Task: estimate the PBEsol on HSE06 geometries result for Ga on P's site in zinc-blende InP in F-43m (charge -1, spin 1/2, about C1 symmetry).
Answer: summed spin population Σρ(Ga) 0.26 electrons, summed spin population Σρ(In) 0.31 electrons and summed spin population Σρ(P) 0.43 electrons